Calculated properties

Within r²SCAN+rVV10 on rev-vdW-DF2 geometries, an ordered monolayer of the silanetriol C8H20O3Si (O-H* + R-Si(OH)3 → O-Si(OH)2R* + H2O, R = octyl) on hydroxylated monoclinic ZrO2(-111) with 4.5 bridging OH per nm² (remark: not checked against measurements; the silanes aren't cross-linked; a small difference, which magnifies errors; at one density or more, includes a rearrangement of the surface; at one density or more, protons moved, so the layer isn't quite the equation's product) is found to have a reaction energy per additional molecule as coverage goes from 2.25 to 4.51 nm⁻² (negative if favourable) of -1.3 eV.